When Si: silicon with 2 P added and 3 Si removed, structure 47dc16 is calculated with r²SCAN, the energy from the start is -0.35 eV.